{"formula": "amorphous Si:H at 10 at.% H concentration (cell composition H12Si108)", "case": "reaction Si-H + HCl → Si-Cl + H2 of one molecule with one Si-H bond, at one 1.49 Å bond picked as typical, with the attacked Si bonded to 2 H and 2 Si, and the leaving H to 1 Si, in the product", "xc": "r²SCAN+rVV10", "remark": "a learned potential made the glass", "distance of the molecule's chlorine atom from the attacked silicon atom [angstrom]": 2.10}
{"formula": "AlCl3F(ads) → AlCl2F(ads) + Cl(ads) on RuAl(110) with mixed Al/Ru termination", "xc": "harmonic transition-state theory on RPBE//rev-vdW-DF2", "lg(k_fwd/s⁻¹) at 200 °C": 8.8, "lg(k_fwd/s⁻¹) at 300 °C": 9.5, "lg(k_fwd/s⁻¹) at 400 °C": 10.0, "lg(k_rev/s⁻¹) at 300 °C, site-normalised, unit coverages": 6.7}
{"formula": "α-Al2O3", "sg": "R-3c", "case": "Y on Al's site next to Y on Al's site, charge +2, spin 1, about C1 symmetry, nucleus: O with 2 Al at 1.86 to 1.95 Å and 2 Y at 2.13 to 2.25 Å, 6.0 Å from the atom with the most spin", "xc": "DFT-HSE06", "isotropic part of the ¹⁷O hyperfine tensor [MHz]": -28.3, "axial component of the ¹⁷O hyperfine tensor, (A∥ − A_iso)/2 [MHz]": -23.8, "oxygen-17 quadrupole coupling constant (QCC) [MHz]": -4.65, "quadrupole asymmetry parameter": 0.82, "∫(ρ↑ − ρ↓) dV over the atom's Voronoi cell [electrons]": 0.284, "integrated s spin density inside the atomic PAW sphere [electrons]": 0.009}
{"formula": "Sn(NMe2)4 adsorbed on hydroxylated monoclinic HfO2(001), with 7.6 bridging OH per nm²", "case": "molecularly adsorbed at 0.95 per nm²", "xc": "HSE06-D3//r²SCAN+rVV10", "remark": "not checked against measurements; at best metastable, as a reacted form is lower in r2SCAN+rVV10", "E_ads (negative for stable adsorption) [eV]": -2.13}
{"formula": "non-crystalline Ga-Zn oxide of metal composition Ga:Zn = 1:2", "case": "O atom (neighbours Ga at 1.90 Å (which has 4 O), Zn at 2.04 Å (4 O), Ga at 2.08 Å (5 O), Zn at 2.09 Å (3 O); 2.98 Å from the defect) at an O vacancy holding one H (charge 0; as H on metal; the missing O was bonded to 4 Zn; nearest metals Zn at 1.5 Å, Zn at 1.6 Å, Zn at 1.8 Å, Zn at 2.4 Å and Zn at 3.5 Å)", "xc": "HSE06 on r²SCAN geometries", "remark": "not checked against measurements; a learned potential made the glass; this form is never the stable one in HSE06", "A_iso(¹⁷O) [MHz]": -51.9, "principal ¹⁷O hyperfine coupling constant of smallest magnitude [MHz]": -43.1, "principal ¹⁷O HFCC (middle in magnitude) [MHz]": -43.3, "¹⁷O hyperfine principal value (largest in magnitude) [MHz]": -69.2}
{"formula": "non-crystalline In-Ga oxide of metal composition In:Ga = 2:1", "case": "Ga atom (bonded to 4 O; 3.37 Å from the defect) at interstitial H (charge -1; as H on metal; nearest metals Ga at 1.6 Å, In at 2.5 Å, In at 2.8 Å, In at 3.0 Å and Ga at 3.2 Å)", "xc": "DFT-r2SCAN", "remark": "such values missed their lab check; a learned potential made the glass; usually not the lowest form at this charge", "quadrupole interaction constant C_Q of the ⁷¹Ga nucleus [MHz]": 27.5, "η (EFG)": 0.71}
{"formula": "non-crystalline ZrO2 layer over a non-crystalline Al2O3 underlayer", "case": "O atom (bonded to 4 Zr at 2.15 to 2.68 Å; 5.1 Å from the defect's centre; 5.1 Å into the amorphous ZrO2 from the other interface) at an O vacancy (charge 0; 5.6 Å into the amorphous ZrO2 from the interface) in a stack", "xc": "DFT-HSE06", "remark": "one small model of the interface", "ground-state intrinsic atomic orbital charge q_IAO of O [e]": -0.87}
{"formula": "amorphous phase of In-Ga-Zn-O with 1:2:1 cation stoichiometry", "case": "O atom (bonded to 3 Ga at 1.87 to 1.89 Å), pristine, quenched model 6", "xc": "HSE06 on r²SCAN geometries", "remark": "such values missed their lab check; a learned potential made the glass", "C_Q (e²qQ/h) of ¹⁷O [MHz]": 6.51}
{"formula": "hexagonal GaN", "case": "nitrogen vacancy defect adjacent to a substitutional iron impurity at the gallium site, N↑ − N↓ equivalent to 5 μB at q = +3 and 4 μB at q = +2, higher-lying local minimum at q = +2", "xc": "DFT-HSE06", "trap level Et − Ev (3+/2+) [eV]": 0.25, "trap depth Ec − Et (3+/2+) [eV]": 2.96}
{"formula": "BN", "sg": "F-43m", "case": "vacancy of B next to interstitial H, charge -2, C3v symmetry, local vibrational mode: the only one, mainly a stretch of N-H", "xc": "HSE06 at r²SCAN's lattice", "ν_harm [1/cm]": 2902}
{"formula": "amorphous InGaZnO4 generated with a cooling rate of 3 K/ps", "case": "O atom (bonded to 3 In and 1 Zn; 3.22 Å from the defect) at an O vacancy holding one H (charge +1; as H on metal; the missing O was bonded to 1 In, 1 Ga and 1 Zn; nearest metals Ga at 1.9 Å, Zn at 1.9 Å, In at 2.2 Å, Ga at 3.5 Å and Ga at 3.5 Å)", "xc": "HSE06 on r²SCAN geometries", "remark": "such values missed their lab check; a learned potential made the glass", "C_Q (e²qQ/h) of ¹⁷O [MHz]": 2.89}
{"formula": "gaseous ReO2F3", "case": "name: trifluorodioxorhenium", "xc": "binary-encounter-Bethe (BEB) theory on G0W0 levels//ωB97X-D3(BJ)", "remark": "not checked against measurements", "Maxwellian-averaged ionization rate coefficient at an electron temperature of 2 eV [m³/s]": 3.1e-17, "Maxwellian-averaged ionization rate coefficient at an electron temperature of 3 eV [m³/s]": 5.2e-16, "Maxwellian-averaged ionization rate coefficient at an electron temperature of 5 eV [m³/s]": 5.8e-15, "Maxwellian-averaged ionization rate coefficient at an electron temperature of 10 eV [m³/s]": 4.5e-14}
{"formula": "unimolecular gas-phase decomposition of Cr(C2H4)(CO)5 to Cr(CO)5 + C2H4", "xc": "PBE0-D3(BJ)//ωB97X-D3(BJ)", "remark": "not checked against measurements", "BDE(0 K) [eV]": 1.17}
{"formula": "Ge(110), with one H on each top Ge atom", "case": "etch step (*Ge)(*GeH)GeF2 + H2O(g) → (*GeH)GeF2(OH) + *GeH (H2O breaking the Ge-Ge back bond; once the site has reacted with 1 HF), 1.36 nm² cell", "xc": "r²SCAN+rVV10", "remark": "its k-points omit Γ, so the gap may be too wide; the saddle covers only part of the step", "calculated HOMO–LUMO gap of the thin slab at the transition state, including surface states [eV]": 1.41}
{"formula": "cubic NbC", "sg": "Fm-3m, No. 225", "case": "chromium diffusing interstitially", "xc": "optB86b-vdW on r²SCAN geometries", "remark": "not checked against measurements", "migration barrier in all three dimensions [eV]": 1.25, "solution energy at the highest saddle point, relative to bulk Cr [eV]": 7.03}
{"formula": "otherwise H-covered 3C-SiC(001)-2×1", "case": "reaction C2H2(g) → C2H2* (addition to dangling bonds; one C atom bonds to the bare site) at a bare Si atom, H on an adjacent Si, 1.52 nm² surface cell", "xc": "rev-vdW-DF2//r²SCAN+rVV10", "remark": "not checked against measurements", "E_ads of the unreacted molecule (negative = bound) [eV]": -0.17, "energy change on going from the separated reactants to the product [eV]": -0.92}